Calculated properties

gas-phase dissociative ionization e⁻ + Ti(OiPr) → Ti⁺ + OiPr + 2 e⁻; r2SCAN-D4//ωB97X-D3(BJ) (remark: not checked against measurements; a ground state's spin is unsure); reaction threshold energy from thermochemistry at 0 K 10.74 eV